Task: estimate the r2SCAN+U+rVV10 result for Ni(AsF₆)₂ in P1̄, No. 2.
Answer: layer thickness between outermost nuclei 6.83 Å, layer spacing in the crystal 7.93 Å and shortest contact between layers 2.82 Å

Task: estimate the r2SCAN+rVV10 result for Ba2CuAl in R3m.
Answer: layer thickness between outermost nuclei 4.15 Å, layer strain when freed 2.2 %, layer spacing in the crystal 8.76 Å and shortest contact between layers 5.05 Å

Task: estimate the r2SCAN+rVV10 result for YAlS₃ in Ama2, No. 40.
Answer: layer thickness between outermost nuclei 7.37 Å, layer spacing in the crystal 10.37 Å and shortest contact between layers 3.61 Å

Task: estimate the r2SCAN+rVV10 result for InHCl₄ in C2/c, No. 15 (remark: The exfoliation energy lies outside the usual range, so it may be wrong).
Answer: layer thickness between outermost nuclei 5.44 Å, layer spacing in the crystal 8.69 Å and shortest contact between layers 3.59 Å

Task: estimate the r2SCAN+rVV10 result for V(CN₂)F in Cmcm, No. 63.
Answer: layer thickness between outermost nuclei 6.26 Å, layer spacing in the crystal 4.74 Å and shortest contact between layers 2.87 Å

Q: What does r2SCAN+rVV10 give for NbVS₅ in P2₁/m, No. 11?
A: The layer thickness between outermost nuclei is 7.27 Å, the layer spacing in the crystal is 7.98 Å and the shortest contact between layers is 3.25 Å.

Task: estimate the r2SCAN+U+rVV10 result for MnIn₂Cl₂F₂ in C2/m, No. 12.
Answer: layer thickness between outermost nuclei 3.66 Å, layer strain when freed 0.0 %, layer spacing in the crystal 6.67 Å and shortest contact between layers 3.56 Å

Task: estimate the r2SCAN+rVV10 result for Zr₂Te₂Se in P3̄m1, No. 164.
Answer: layer thickness between outermost nuclei 6.62 Å, layer strain when freed 0.0 %, layer spacing in the crystal 10.00 Å and shortest contact between layers 4.06 Å

Task: estimate the r2SCAN+rVV10 result for Co₂Te in Cmcm, No. 63.
Answer: layer thickness between outermost nuclei 5.19 Å, layer spacing in the crystal 8.03 Å and shortest contact between layers 3.91 Å

Task: estimate the r2SCAN+rVV10 result for ZrGeTe₃Se in Cmc2₁, No. 36.
Answer: layer thickness between outermost nuclei 6.87 Å, layer strain when freed 0.0 %, layer spacing in the crystal 8.00 Å and shortest contact between layers 3.81 Å

Task: estimate the r2SCAN+U+rVV10 result for Ti₂BrCl₃ in Pmn2₁, No. 31.
Answer: layer thickness between outermost nuclei 2.98 Å, layer strain when freed 0.0 %, layer spacing in the crystal 5.96 Å and shortest contact between layers 3.70 Å

Task: estimate the r2SCAN+rVV10 result for Ba₂RuIrSi₂ in P4̄m2, No. 115.
Answer: layer thickness between outermost nuclei 5.40 Å, layer strain when freed 0.0 %, layer spacing in the crystal 9.47 Å and shortest contact between layers 4.95 Å

Task: estimate the r2SCAN+rVV10 result for GeAsSe in C2/m, No. 12.
Answer: layer thickness between outermost nuclei 3.44 Å, layer spacing in the crystal 5.74 Å and shortest contact between layers 3.47 Å

Task: estimate the r2SCAN+rVV10 result for Cs₂O in R3̄m, No. 166.
Answer: layer thickness between outermost nuclei 3.06 Å, layer strain when freed -0.4 %, layer spacing in the crystal 6.47 Å and shortest contact between layers 4.19 Å

Task: estimate the r2SCAN+rVV10 result for SnGeS₂ in Pm, No. 6.
Answer: layer thickness between outermost nuclei 2.11 Å, layer spacing in the crystal 4.35 Å and shortest contact between layers 3.19 Å

Q: What does r2SCAN+rVV10 give for Nb₂O₅ in P2₁/m, No. 11?
A: The layer thickness between outermost nuclei is 7.60 Å, the layer spacing in the crystal is 6.84 Å and the shortest contact between layers is 2.82 Å.

Task: estimate the r2SCAN+rVV10 result for SnGeTe₃ in P3̄1m, No. 162.
Answer: layer thickness between outermost nuclei 3.99 Å, layer strain when freed -0.4 %, layer spacing in the crystal 7.17 Å and shortest contact between layers 3.88 Å

Q: What does r2SCAN+rVV10 give for Y₂GeCl₂ in P3̄m1, No. 164?
A: The layer thickness between outermost nuclei is 6.35 Å, the layer strain when freed is -0.3 %, the layer spacing in the crystal is 9.14 Å and the shortest contact between layers is 3.67 Å.

Q: What does r2SCAN+rVV10 give for As2S3 in R-3m?
A: The layer thickness between outermost nuclei is 6.09 Å, the layer strain when freed is -0.2 %, the layer spacing in the crystal is 9.02 Å and the shortest contact between layers is 3.61 Å.

Task: estimate the r2SCAN+rVV10 result for Nb₃SeI₃Br₃Cl in P3m1, No. 156.
Answer: layer thickness between outermost nuclei 3.55 Å, layer strain when freed 0.0 %, layer spacing in the crystal 6.60 Å and shortest contact between layers 3.73 Å

Task: estimate the r2SCAN+rVV10 result for HfTe₂ in P6₃mc, No. 186.
Answer: layer thickness between outermost nuclei 3.49 Å, layer strain when freed 0.0 %, layer spacing in the crystal 6.87 Å and shortest contact between layers 4.09 Å

Task: estimate the r2SCAN+rVV10 result for FeNb2S6 in C2/m.
Answer: layer thickness between outermost nuclei 3.61 Å, layer spacing in the crystal 5.95 Å and shortest contact between layers 3.38 Å

Task: estimate the r2SCAN+U+rVV10 result for Ni(OH)2 in P-3m1.
Answer: layer thickness between outermost nuclei 3.95 Å, layer strain when freed -0.5 %, layer spacing in the crystal 4.47 Å and shortest contact between layers 1.88 Å

Q: What does r2SCAN+rVV10 give for SnP2Se3S3 in R3?
A: The layer thickness between outermost nuclei is 3.38 Å, the layer strain when freed is 0.2 %, the layer spacing in the crystal is 6.62 Å and the shortest contact between layers is 3.74 Å.

Q: What does r2SCAN+rVV10 give for TiP₂Se₆ in R3, No. 146?
A: The layer thickness between outermost nuclei is 3.39 Å, the layer strain when freed is 0.3 %, the layer spacing in the crystal is 6.63 Å and the shortest contact between layers is 3.81 Å.

Task: estimate the r2SCAN+rVV10 result for PtAsSe₄ in C2/m, No. 12.
Answer: layer thickness between outermost nuclei 2.98 Å, layer spacing in the crystal 5.77 Å and shortest contact between layers 3.47 Å

Q: What does r2SCAN+rVV10 give for Sr2RuGa in R3m?
A: The layer thickness between outermost nuclei is 4.04 Å, the layer spacing in the crystal is 8.18 Å and the shortest contact between layers is 4.67 Å.

Task: estimate the r2SCAN+rVV10 result for CaSn2S5 in Pmmn.
Answer: layer thickness between outermost nuclei 6.52 Å, layer spacing in the crystal 8.69 Å and shortest contact between layers 3.54 Å

Task: estimate the r2SCAN+rVV10 result for BiCdI in P2₁/m, No. 11.
Answer: layer thickness between outermost nuclei 3.47 Å, layer spacing in the crystal 5.09 Å and shortest contact between layers 3.98 Å

Q: What does r2SCAN+rVV10 give for C₇H₇ClCoN₂O₄ in C2/c, No. 15?
A: The layer thickness between outermost nuclei is 9.98 Å, the layer spacing in the crystal is 8.12 Å and the shortest contact between layers is 2.31 Å.

Task: estimate the r2SCAN+rVV10 result for C12H14CaN2O8 in C2/m.
Answer: layer thickness between outermost nuclei 12.15 Å, layer spacing in the crystal 8.34 Å and shortest contact between layers 1.79 Å

Task: estimate the r2SCAN+rVV10 result for Ge₂As₂Se₅ in P3̄m1, No. 164.
Answer: layer thickness between outermost nuclei 12.92 Å, layer strain when freed -0.2 %, layer spacing in the crystal 15.82 Å and shortest contact between layers 3.66 Å